{"formula": "hexagonal Rb3Sb", "sg": "P63/mmc, No. 194", "case": "using the K3Sb cell parameters", "measured": "Rb3Sb (cubic, Li3Bi type, Fm-3m): band gap 1.0 eV (p-type)", "xc": "HSE06@PBE", "calculated min. direct gap [eV]": 1.001}
{"formula": "rhombohedral MgHgSeTe", "sg": "R3m, No. 160", "xc": "PBE+D3", "calculated min. direct gap [eV]": 0.524}